* fcc Rh Σ3(112)[1-10] symmetrical tilt grain boundary with Sn solute, solute on the roomiest Rh site, 0.71 nm² of boundary per solute atom: DFT (r2SCAN) (remark: this method missed its lab check) impurity segregation energy with respect to the substitutional position in bulk Rh (negative = attractive) -0.31 eV